Formula; System; Method; E_B of occupied level 1 (numbered from the HOMO, degenerate levels grouped) [eV]
gaseous MgBr2; name: magnesium dibromide; G0W0@ωB97X-D3(BJ)//ωB97X-D3(BJ); 11.0